We ran DFT (r2SCAN) on Ta2V4Ga3C3 in C2/c and found that its N(E_F) with SOC is 0.55 per eV per atom.

We ran DFT (r2SCAN) on Ho5Ir2 in C2/c and found that its N(E_F) with SOC is 0.80 per eV per atom.

We ran DFT (r2SCAN) on TaFe2Ir in P4/mmm and found that its N(E_F) with SOC is 0.62 per eV per atom and its spin-orbit-corrected cohesive energy E_coh is 6.01 eV atom⁻¹.

When CuAuZn in I4mm is calculated with DFT (r2SCAN), the N(E_F) with SOC is 0.27 per eV per atom.